formula	case	theory	density of states within about 0.2 eV of the Fermi energy [states/eV per atom]	Fermi-surface average of vF [10⁵ m/s]	elastic strain energy [meV per atom]	mean biaxial stress (tension positive) [GPa]
rock-salt zirconium monocarbide	under biaxial strain of +3% in the (001) plane, other dimensions fixed	LDA	0.154	5.408	38.44	15.97